Calculated properties

With PBEsol on r2SCAN geometries, we obtain for Be diffusing by the vacancy mechanism in NbN (P-6m2, no. 187) (on N's site, paired with a vacancy of N) (remark: not checked against measurements) a solute–vacancy binding energy (positive = attractive) of 0.42 eV.
With transition-state theory on r2SCAN+rVV10, we obtain for the reaction N-H* + AlCl3 → N-AlCl2* + HCl (first ligand exchange) on Si(100)-(2×1), with one NH2 and one H on each dimer, and every NH2 on the same side of the row (1.18 nm² cell) (remark: this method missed its lab check on barriers; the products lie above the transition state; the saddle may be that of another motion) a lg(k/s⁻¹) for passage over the barrier from the adsorbed state at 100 °C of 1.9, a lg(k/s⁻¹) for passage over the barrier from the adsorbed state at 200 °C of 4.4, a lg(k/s⁻¹) for passage over the barrier from the adsorbed state at 300 °C of 6.0 and a lg(k/s⁻¹) for passage over the barrier from the adsorbed state at 400 °C of 7.2.
With HSE06, we obtain for C on O's site next to Cl on O's site in monoclinic ZrO2 (P21/c) (in its lowest form at each charge) (remark: the supercell may bias an open shell's anisotropy; unreliable, as a carrier is only weakly bound; not checked against measurements) a lowest diagonal component of the elastic dipole tensor in its principal axes, for charge state -2 and a Fermi level at the valence band edge (positive if it swells the crystal) of 4.5 eV, a second-largest principal value of the elastic dipole tensor Pij at q = -2 with the Fermi level at the valence band edge (positive sign for expansion) of 17.5 eV and a most positive principal value of the elastic dipole tensor for charge state -2, Fermi level pinned at the VBM (positive for an expansive defect) of 28.6 eV.
With PBEsol on HSE06 geometries, we obtain for a Mo dopant on a Ga site in monoclinic Ga2O3 (charge 0, spin 3/2, on the Ga site with 6 O at a mean 2.00 Å, about Cs symmetry, nucleus: Ga with 6 O at 1.93 to 2.08 Å, 3.09 Å from the atom with the most spin, mean of 2 alike) a ⁶⁹Ga quadrupolar coupling constant CQ of -6.34 MHz and a spin density integrated over the atom's Voronoi cell of 0.013 electrons.
Calculations on a Ga atom (neighbours O at 1.82, 1.86 and 1.88 Å; H at 1.61 Å; nearest metal Ga at 3.14 Å; 1.61 Å from the defect) at an O vacancy holding one H (charge +1; as H on metal; the missing O was bonded to 2 In and 1 Ga; nearest metals Ga at 1.9 Å, In at 2.3 Å, In at 2.6 Å, In at 3.2 Å and In at 3.4 Å) in amorphous indium gallium oxide with an atomic In:Ga ratio of 2:1 with r²SCAN (remark: such values missed their lab check; a learned potential made the glass) yield a ⁷¹Ga quadrupolar coupling constant C_Q of -15.0 MHz and a quadrupole asymmetry parameter η of 0.84.
Calculations on the elementary step CH3CH2OH(ads) → CH2CH2OH(ads) + H(ads) on Mo(110) at a toluene precoverage of 1.1 nm⁻² (1.75 nm² cell) with harmonic transition-state theory on optB88-vdW//rev-vdW-DF2 (remark: the same calculation in rev-vdW-DF2 missed its lab check on clean surfaces' barriers; any barrier to entering the layer is left out) yield a log10 of the reactive sticking probability at 300 °C, assuming no blocking by the layer of -2.8.
With HSE06, we obtain for a-InGaZnO4 with interstitial H (mean over 7 sites with 2 In + 1 Ga around the hydroxyl's O, Fermi level at the conduction band minimum, against ½H2) (remark: a learned potential made the glass; not checked against measurements) a ΔEf (charge +1) of -0.58 eV.
With HSE06, we obtain for C in an interstitial position in Al8SbAs7 (F-43m, no. 216) (an ordered alloy) a nearest-neighbour C–As distance, charge state +1 of 1.84 Å, a nearest-neighbour C–As distance, charge state 0 of 1.85 Å, a nearest-neighbour C–As distance, charge state -1 of 1.93 Å and a nearest-neighbour C–Al distance, charge state -2 of 1.93 Å.
With r2SCAN+rVV10, we obtain for the reaction In(CH3)2* → InCH3* + CH3* (decomposition of an adsorbed fragment; the group's CH3 moves to a surface Al atom that is three or more bonds from its site, and its In atom bonds to a surface N atom that is two bonds from its site) at two bonded surface atoms (Al-H and N-In(CH3)2) on otherwise clean AlN(10-10) (1.23 nm² cell) (remark: its k-points omit Γ, so the gap may be too wide) a highest occupied level of the slab relative to the vacuum level before the reaction of -5.80 eV and a vacuum-referenced LUMO level of the slab prior to the reaction of -2.47 eV.
With r²SCAN, we obtain for H_i near the SiO2/Si(001) interface, biaxially stretched by 1.5% (1.2 Å into the amorphous SiO2 from interface 1, bonded to 1 Si at charge +1, bonded to 1 H at charge -1) (remark: one site in one model; includes a wider rearrangement of the stack; its rebonding leaves an atom further out short of a bond; the defect moves or rebonds away from this site; the H stays a proton, with its electrons on the stack's own atoms; not converged with the cell's size; its depth differs with its charge; the same calculation in HSE06 missed its lab check) an effective Hubbard correlation energy U of the defect at charge 0 of -0.60 eV.
With harmonic transition-state theory on optB88-vdW//rev-vdW-DF2, we obtain for the reaction AlI3* → AlI2* + I* on Al-terminated γ-TiAl(110) precovered with 8.8 CH3 per nm² (1.37 nm² cell) (remark: the same calculation in rev-vdW-DF2 missed its lab check on clean surfaces' barriers; the surface itself rearranges; an adsorbed state may be short-lived; it may split as it lands; the layer has a lower arrangement that the search missed; the barrier may be too high, as the path starts above the reactants' lowest state; the saddle has no imaginary mode on a rigid slab; the search may have missed a lower arrangement of the layer; may include a further rebuilding of the surface; the layer is metastable; may be too fast, as any rise to the separated fragments isn't counted) a log10(k1/s⁻¹), forward step, T = 200 °C of 3.2, a log10(k1/s⁻¹), forward step, T = 300 °C of 4.7 and a log10(k1/s⁻¹), forward step, T = 400 °C of 5.7.
Calculations on the reaction Hdmap* → dmap* + H* on Al-terminated NiAl(100) (Hdmap: 1-dimethylamino-2-propanol, dmap: 1-dimethylamino-2-propoxide) with rev-vdW-DF2 (remark: this method missed its lab check) yield an ETS − EIS, with the adsorbed reactant as initial state of 0.12 eV and a transition-state level on the energy profile, with the gas-phase reactant as zero of -1.50 eV.
Calculations on the reaction N-SiH2(NH2)* + NH3 → N-SiH(NH2)2* + H2 (co-reactant's ligand exchange; following N-H* + SiH2(NEt2)2 → N-SiH2(NEt2)* + HNEt2 and then N-SiH2(NEt2)* + NH3 → N-SiH2(NH2)* + HNEt2; the grafted Si is bonded to one NH of the surface) on NH2/NH-terminated β-Si3N4(0001) (6.0 and 6.0 nm⁻², respectively) (1.50 nm² cell) with transition-state theory on r2SCAN+rVV10 (remark: this method missed its lab check on barriers) yield a lg(k/s⁻¹) for passage over the barrier from the adsorbed state at 300 °C of -1.7 and a lg(k/s⁻¹) for passage over the barrier from the adsorbed state at 400 °C of 0.2.
With harmonic transition-state theory on optB88-vdW//rev-vdW-DF2, we obtain for the reaction Al(CH3)I* → Al(CH3)* + I* on Cu(111) (remark: the same calculation in rev-vdW-DF2 missed its lab check on barriers) a log10 kb (s⁻¹ per site, unit coverages) at 300 °C of 11.2.
With rev-vdW-DF2, we obtain for Pt(CH2CHCH2)2* dissociation to Pt(CH2CHCH2)(CH2CHCH)* + H* at the (111) surface of platinum (remark: this method puts whole depositions too far uphill) a reaction energy at infinite separation of the adsorbed species of -0.02 eV.
With binary-encounter-Bethe (BEB) theory on G0W0 levels//ωB97X-D3(BJ), we obtain for gaseous VH3 (name: vanadium trihydride) (remark: not checked against measurements) a total electron-impact ionization cross section at 10 eV of 0.000333 Å², a total electron-impact ionization cross section at 12 eV of 0.355 Å², a total electron-impact ionization cross section at 15 eV of 1.46 Å², a total electron-impact ionization cross section at 20 eV of 2.93 Å², a total electron-impact ionization cross section at 30 eV of 4.56 Å² and a total electron-impact ionization cross section at 50 eV of 5.58 Å².
Calculations on the gas-phase reaction HfCp2Cl2 + Si(NH2)4 → Hf(NH2)CpCl2 + Si(NH2)3(cyclo[CHCHCHCHCH]) (second reactant: a molecular model of an amino group; surface modeled: silicon nitride) with transition-state theory with Eckart tunneling on r2SCAN-D4//ωB97X-D3(BJ) (remark: not checked against measurements; another of the model's groups binds in the highest saddle, which may lie too low) yield a log10 of the high-pressure-limit rate constant (cm³ molecule⁻¹ s⁻¹) at 100 °C of -32.5, a log10 of the high-pressure-limit rate constant (cm³ molecule⁻¹ s⁻¹) at 200 °C of -29.2, a log10 of the high-pressure-limit rate constant (cm³ molecule⁻¹ s⁻¹) at 300 °C of -27.1 and a log10 of the high-pressure-limit rate constant (cm³ molecule⁻¹ s⁻¹) at 400 °C of -25.6.
Calculations on the reaction Rh(Me-amd)(CO)2* → Rh(CO)2* + Me-amd* on Rh(111) precovered with 5.1 C2H5 per nm² (1.57 nm² cell, Me-amd: N,N'-dimethylacetamidinate) with harmonic transition-state theory on r2SCAN+rVV10//rev-vdW-DF2 (remark: the same calculation in rev-vdW-DF2 missed its lab check on clean surfaces' barriers; a ligand is bound by another atom than usual; no saddle, and the path may rise further; the slab's lower magnetic state isn't used; may be too fast, as any rise to the separated fragments isn't counted) yield a log10(k1/s⁻¹), forward step, T = 200 °C of -2.8, a log10(k1/s⁻¹), forward step, T = 300 °C of -0.3 and a log10(k1/s⁻¹), forward step, T = 400 °C of 1.5.
With r2SCAN+rVV10, we obtain for wurtzite BeO with Zn on 41.7% of the cation sites (stress-free, one quasi-random Be28Zn20O48 cell, uniform polarization reversal through the layered hexagonal structure) (remark: not checked against measurements) a ferroelectric switching barrier of 254.3 meV per formula unit and an end-point energy difference of the switching path (final minus initial) at fixed dopant arrangement of 0.4 meV per formula unit.
With rev-vdW-DF2//r2SCAN+rVV10, we obtain for the reaction YCl3(THF)* + THF(g) → YCl3(THF)2* at a top Y atom (originally bonded to 5 O) on clean Y2O3(111) slab with the bixbyite structure (1.94 nm² cell) (remark: not checked against measurements; a state may be metastable) a ligand uptake energy (negative = exothermic) of -0.46 eV.
With DD-r2SCAN, we obtain for a pair made of a Lu dopant on a Hf site and Cu in an interstitial position in monoclinic HfO2 (P2_1/c, no. 14) (in its lowest form at each charge) (remark: not checked against measurements) a V_rel (q = 0) of 11.1 Å³, a slope of the defect formation energy versus biaxial strain in the (001) plane (tensile positive) for charge state 0 of -202 meV/% and a strain derivative of the defect formation energy under uniaxial tension along [100], charge state 0 of -74 meV/%.
Calculations on a Re dopant on a Hf site in HfZrO4 (P2_1, no. 4) (an ordered alloy) with DD-RSH-CAM yield a nearest-neighbour Re–O distance, charge state 0 of 1.98 Å, a Re off-site displacement, q = 0 of 0.27 Å, a nearest-neighbour Re–O distance, charge state -1 of 2.01 Å, a Re off-site displacement, q = -1 of 0.41 Å, a nearest-neighbour Re–O distance, charge state -3 of 2.07 Å and a Re off-site displacement, q = -3 of 0.71 Å.
With PBE0-D3(BJ)/SMD//B3LYP-D4, we obtain for HF2⁻ attack on a Zr(OH)3-OZr(OH)3 cluster representing ZrO2 with Zr–O bond rupture in aqueous medium (no further explicit waters, etchant at 1 mol/L, a path on which the metal first binds the new group) (remark: this method missed its lab check; includes the metal's uptake of water; the metal may hold too few waters; with so few waters the separated reactants lie too high, so the etchant seems too reactive; forms with a further bridge, which can be much lower, were left out) a ΔG of the reactant complex vs. separated reactants (25 °C) of -0.2 kJ/mol, a ΔG‡(TS1) vs. separated reactants (Zr–F formation + H transfer, 25 °C) of 6.6 kJ/mol, a relative Gibbs energy of intermediate 1 (bond intact, new group other than H2O on the metal center, 25 °C, separated reactants = 0) of -42.5 kJ/mol, a ΔG_TS2 relative to the free reactants (Zr-F bond forming, T = 25 °C) of -25.7 kJ/mol, a ΔG of the second intermediate vs. separated reactants (bond intact, new ligand other than H2O on the metal, 25 °C) of -92.4 kJ/mol and a ΔG(TS3, H transfer) vs. separated reactants at 25 °C of -27.7 kJ/mol.
Calculations on gaseous AlMe(OH2) (name: aqua(methyl)aluminium) with binary-encounter-Bethe (BEB) theory on G0W0 levels//ωB97X-D3(BJ) (remark: not checked against measurements) yield a total electron-impact ionization cross section at 8 eV of 0.551 Å², a total electron-impact ionization cross section at 10 eV of 1.52 Å², a total electron-impact ionization cross section at 12 eV of 2.40 Å², a total electron-impact ionization cross section at 15 eV of 3.83 Å², a total electron-impact ionization cross section at 20 eV of 6.02 Å² and a total electron-impact ionization cross section at 30 eV of 8.70 Å².
With r2SCAN+rVV10, we obtain for a single Pt adatom at an A step (with a square microfacet) of Au(111) an E(step foot) − E(terrace) of -1.164 eV.
Calculations on Ta at the coincidence interface of Ir(111) with bcc Ta(110) (substituting on the most open Ir site, one solute atom per 0.77 nm², matched at 6:5 surface cells, rotated by 19.5°, Ta strained by 0.8% and -1.3%) with r²SCAN (remark: not checked against measurements; an idealized interface, with no sites tried inside the Ta) yield a segregation energy ΔE_seg from a bulk Ir substitutional site (negative if bound) of 1.29 eV.
With r²SCAN, we obtain for brittle cleavage parallel to the (110) crystallographic plane of CuPd (Pm-3m, no. 221) (cut between atomic planes 2.11 Å apart, with Cu and Pd outermost on both sides) a decohesion stress at 1.05 Å opening without atomic relaxation of 16.6 GPa, a decohesion stress at 1.4 Å opening without atomic relaxation of 11.4 GPa, a decohesion stress at 1.9 Å opening without atomic relaxation of 5.87 GPa, a decohesion stress at 2.6 Å opening without atomic relaxation of 2.14 GPa and a decohesion stress at 3.6 Å opening without atomic relaxation of 0.46 GPa.
Calculations on Ni(CH2CHCH2)2* → Ni(CH2CHCH2)(CH2CHCH)* + H* on the Ni-terminated (100) surface of δ-Ni2Si (b < a < c setting) with 2.9 CH2CHCH2/nm² preadsorbed (1.05 nm² cell) with rev-vdW-DF2 (remark: the layer rearranges into a higher form than its reference, and a lower one may exist) yield a breaking C-H bond distance at the TS of 1.78 Å, an imaginary frequency of the transition state (magnitude, rigid slab) of 680 cm-1, a net Bader charge of the adsorbate at the transition state of -0.42 e and a zero-point energy contribution to the forward activation barrier of -0.15 eV.
With r2SCAN+rVV10, we obtain for SnS2 (P-3m1, no. 164) (1T polytype) a QTAIM atomic charge of S surrounded by 3 Sn of -0.84 e and a QTAIM atomic charge of Sn surrounded by 6 S of 1.67 e.
With LC-ωPBE-D3(BJ)/SMD//B3LYP-D4, we obtain for the aqueous cleavage of the Si-N bond of Si(NH2)F2-N(SiH3)2 (a cluster model of silicon nitride) by HO2⁻ (keeping its O-O bond) (3 further explicit waters, etchant at 1 mol/L, associative path) (remark: this method missed its lab check; in ωB97M-V/SMD it lies below a neighboring minimum, so is no barrier from that side) a ΔG(TS4) vs. separated reactants (2 H transfers, 25 °C) of -10.1 kJ/mol.
Calculations on a Zn atom (bonded to 4 O at 1.94 to 2.09 Å) in amorphous In-Ga-Zn-O (In:Ga:Zn = 1:3:6) (defect-free, quenched sample 5) with LAK on r2SCAN geometries (remark: such values missed their lab check; a learned potential made the glass) yield a ⁶⁷Zn C_Q of 17.0 MHz.
With r²SCAN, we obtain for a Cu dopant on a Hf site in zircon-type HfSiO4 (net spin 2 μB at charge -1 and 1 μB at charge -2) a ΔQ in the one-dimensional configuration coordinate diagram (-1/-2) of 2.73 amu^½ Å and a largest shift in atomic position between the relaxed -1 and -2 charge states of 0.27 Å.